According to DFT-r2SCAN, Cu2GeSeS2 (space group Cc, no. 9) has a shear modulus μ of 34 GPa and an E-modulus of 89 GPa.

According to r2SCAN+rVV10, CdGaSbTe (space group R3m) has a shear modulus μ of 23 GPa and an E-modulus of 58 GPa.

According to r2SCAN+rVV10, Ag2SnTeS2 (space group Cmc21) has a shear modulus μ of 11 GPa and an E-modulus of 32 GPa.

At the DFT-r2SCAN level, Nb4PbSr23O32 (space group Cm, no. 8) shows a shear modulus μ of 51 GPa and an E-modulus of 129 GPa.

At the DFT-PBEsol level, Hf3ScS6 (space group C2/m, no. 12) shows a shear modulus μ of 52 GPa and an E-modulus of 128 GPa.

At the r2SCAN+U+rVV10 level, Mo3Zn2O8 (space group P63mc, no. 186) shows a shear modulus μ of 76 GPa and an E-modulus of 202 GPa.

At the DFT-r2SCAN level, OsHg3Mg8S12 (space group P1, no. 1) shows a shear modulus μ of 18 GPa and an E-modulus of 50 GPa.

According to r2SCAN+U, Zr8Al4InFe3Ca12Si4O48 (space group C2, no. 5) has a shear modulus μ of 68 GPa and an E-modulus of 174 GPa.

At the DFT-r2SCAN level, Fe3MnTi2 (space group P63/mmc, no. 194) shows a shear modulus μ of 84 GPa and an E-modulus of 205 GPa.

According to DFT-r2SCAN, Bi2CaTe4 (space group R-3m, no. 166) has a shear modulus μ of 14 GPa and an E-modulus of 34 GPa.

At the DFT-r2SCAN level, Ti8C3N4 (space group C2/m, no. 12) shows a shear modulus μ of 182 GPa and an E-modulus of 441 GPa.

According to r2SCAN+rVV10, In2CuY (space group I4/mmm, no. 139) has a shear modulus μ of 46 GPa and an E-modulus of 115 GPa.